First-principles data

* Na3BN2 (space group P21/c), Si substituting for B, 1 in 4: PBE+D3(BJ) calculated maximum gap around the Fermi energy 0.669 eV, calculated energy gap between occupied and unoccupied states 0.000 eV
* LaSc2BiO6 (space group R3), neutral V_Sc center (site 2 of 2), 30-atom cell, chemical potentials of the pure elements: SevenNet-l3i5+D3(BJ) (machine-learned potential) formation energy E_f 10.92 eV
* CoNi2Si6 (space group Immm): MACE-MPA-0 (machine-learned potential) V/N 13.2 Å^3/atom
* SnPt2S3Se3 (space group P3m1), neutral V_Pt center (next to 6 S), supercell size: 36 atoms: LDA calculated energy gap between occupied and unoccupied states 0.000 eV
* Zr2Au (space group I4/mmm), Pt substituting for Au, 1 in 9: PBE (remark: doubtful: the average over energy may be far from the value at the Fermi level itself, and can even change the other way) average DOS within approximately ±0.4 eV of the Fermi level 0.680 states/eV per atom
* PbGeCSi (space group P3m1): PBEsol average DOS within approximately ±0.2 eV of the Fermi level 0.133 states/eV per atom
* Ga3BP4 (space group R3m), Si_P center (site 1 of 4), dopant: Si, 6.25%: PBE unit-cell parameter a 3.720 angstrom, c lattice constant 37.10 angstrom, average of the 4 shortest interatomic distances from the doping site 2.269 angstrom, ΔV/V (per-atom volumes) 0.005 %
* nickel (Ni) (space group I4/mmm), neutral Ni_i center, +1.5% biaxial strain in the (001) plane, 27-atom supercell: PBE largest displacement of a host atom 0.352 angstrom
* VMoN2(10-10) (space group P-3m1), 4.8 Å thick layer: PBEsol average DOS within approximately ±0.2 eV of the Fermi level 0.557 states/eV per atom
* Pd4S (space group P-421c): r²SCAN average DOS within approximately ±0.4 eV of the Fermi level 0.551 states/eV per atom
* In5GaTe2Se4 (space group Cm), sheet, 2 layers: LDA calculated E_gap 0.68 eV
* InGa3P4 (space group R3m), Sb substituting for P (site 2 of 4), 1 in 16: rSCAN (remark: doubtful: it includes the strain energy of another functional's geometry) substitution energy 0.91 eV